Simulation summary

Calculations on hexagonal TaSc3N4 (P6_3/mmc, #194) with r2SCAN yield a K_0 of 252 GPa.

Calculations on Y3AlO6 (Cmc21) with r2SCAN yield a K_0 of 152 GPa.